{"compound": "amorphous InGaZnO4 generated with a cooling rate of 270 K/ps", "system": "O atom (bonded to 1 In and 3 Zn; 2.48 Å from the defect) at an O vacancy (charge +2; the missing O was bonded to 2 In and 1 Zn; nearest metals Zn at 2.0 Å, In at 2.5 Å, In at 2.6 Å, Zn at 2.8 Å and Zn at 3.0 Å)", "method": "LAK on r²SCAN geometries", "remark": "such values missed their lab check; a learned potential made the glass; includes a lasting rearrangement of the glass; the sign means little, as η is near 1", "¹⁷O NMR quadrupolar coupling parameter C_Q [MHz]": 2.50}